Computed values

[RPBE] ZrSi2 (Cmcm), point defect Cu_Si, Wyckoff 4c site of Si, shortest interatomic distance 2.60 Å (to Si) (remark: not checked against measurements): formation energy relative to that of Cu's most stable site (extreme Zr-rich limit, where a native defect costs no energy) = 0.02 eV, formation energy relative to that of Cu's most stable site (extreme Si-rich limit, where a native defect costs no energy) = 0.64 eV, formation energy relative to that of Cu's most stable site (chemical potentials midway between their two extremes) = 0.02 eV
[r2SCAN] CoSi2 (Fm-3m), point defect Cu_i (remark: not checked against measurements): formation energy relative to that of Cu's most stable site (extreme Co-rich limit, where a native defect costs no energy) = 0.45 eV, formation energy relative to that of Cu's most stable site (extreme Si-rich limit, where a native defect costs no energy) = 1.39 eV, formation energy relative to that of Cu's most stable site (chemical potentials midway between their two extremes) = 0.92 eV
[r2SCAN] TiAl3 (I4/mmm), point defect Cu_Al, Al 4d site, D0_22 structure (remark: not checked against measurements): formation energy relative to that of Cu's most stable site (extreme Al-rich limit, where a native defect costs no energy) = 1.07 eV, formation energy relative to that of Cu's most stable site (extreme Ti-rich limit, where a native defect costs no energy) = 0.00 eV, formation energy relative to that of Cu's most stable site (chemical potentials midway between their two extremes) = 0.00 eV
[RPBE] AlRh (Pm-3m), point defect Cu_Rh (remark: not checked against measurements): formation energy relative to that of Cu's most stable site (extreme Rh-rich limit, where a native defect costs no energy) = 2.27 eV, formation energy relative to that of Cu's most stable site (extreme Al-rich limit, where a native defect costs no energy) = 0.00 eV, formation energy relative to that of Cu's most stable site (chemical potentials midway between their two extremes) = 0.76 eV
[PBEsol] NbAl3 (I4/mmm), point defect Cu_Al, Al 4d site, D0_22 structure (remark: not checked against measurements): formation energy relative to that of Cu's most stable site (extreme Al-rich limit, where a native defect costs no energy) = 1.12 eV, formation energy relative to that of Cu's most stable site (extreme Nb-rich limit, where a native defect costs no energy) = 0.00 eV, formation energy relative to that of Cu's most stable site (chemical potentials midway between their two extremes) = 0.00 eV
[PBEsol] TaSi2 (P6_222), point defect Cu_Si (remark: not checked against measurements): formation energy relative to that of Cu's most stable site (extreme Ta-rich limit, where a native defect costs no energy) = 0.00 eV, formation energy relative to that of Cu's most stable site (extreme Si-rich limit, where a native defect costs no energy) = 1.87 eV, formation energy relative to that of Cu's most stable site (chemical potentials midway between their two extremes) = 0.00 eV